Computed values

the reaction Al(iPr-amd)(CH3)2* → Al(iPr-amd)(CH3)* + CH3* on Al/Cu-terminated η2-CuAl(001) (axes b < c < a) (iPr-amd: N,N'-diisopropylacetamidinate) was studied in rev-vdW-DF2 (remark: this method missed its lab check), where its forward barrier Ea,fwd, referenced to the adsorbed reactant equals 0.13 eV and its Ea,app (from the gas-phase reactant) equals -1.11 eV.
O vacancy in the vicinity of the a-SiO2/a-La2O3 interface (at a depth of 4.9 Å in amorphous La2O3 from interface 1, 4-fold coordinated by La) was studied in HSE06 hybrid DFT (remark: one site in one model; the glass itself may hold the carrier; includes a wider rearrangement of the stack; not converged with the cell's size; a lower structure may be missing; this method missed its lab check), where its thermodynamic transition level ε(+2/+1) relative to the valence band maximum of amorphous La2O3 equals 3.75 eV, its energy from the +2/+1 transition level up to the amorphous La2O3 CBM equals 0.98 eV, its thermodynamic transition level ε(+2/+1) relative to the valence band maximum of amorphous SiO2 equals 5.89 eV and its energy from the +2/+1 transition level up to the amorphous SiO2 CBM equals 1.59 eV.